First-principles data

[Y(C<sub>6</sub>H<sub>4</sub>O<sub>7</sub>)(H<sub>2</sub>O)<sub>5</sub>]⁻ in aqueous solution, dodecahedral, singlet, ligand bound by 1 alcohol O and 2 carboxyl O; ligand, in any protonation state: citrate | ωB97M-V/SMD//B3LYP-D4 with no outer waters | q<sub>IAO</sub>(Y): 1.36 e | IAO charge on the citrate ligand: -3.05 e | average intrinsic atomic orbital (IAO) charge per coordinated water molecule: 0.14 e | most positive H atomic charge (IAO): 0.430 e